DFT results

5-layer-thick WSe2 film stacked AbA-CaC-AcA-CaC-AbA, sites lettered from the bottom, anions in capitals
functional: HSE06 on r2SCAN+rVV10 geometries
remark: not checked against measurements
atom-averaged electrostatic potential of layer 2 minus that of layer 1 (counting from the bottom): 51.4 mV
atom-averaged electrostatic potential of layer 3 minus that of layer 2 (counting from the bottom): 0.5 mV
atom-averaged electrostatic potential of layer 4 minus that of layer 3 (counting from the bottom): -0.5 mV
atom-averaged electrostatic potential of layer 5 minus that of layer 4 (counting from the bottom): -51.4 mV

5-layer stack of BN in Ab Ca Ab Ca Ac stacking, sites lettered from the bottom, anions in capitals
functional: optB86b-vdW
remark: not checked against measurements
atom-averaged electrostatic potential of layer 2 minus that of layer 1 (counting from the bottom): -112.4 mV
atom-averaged electrostatic potential of layer 3 minus that of layer 2 (counting from the bottom): 135.4 mV
atom-averaged electrostatic potential of layer 4 minus that of layer 3 (counting from the bottom): -137.6 mV
atom-averaged electrostatic potential of layer 5 minus that of layer 4 (counting from the bottom): -26.0 mV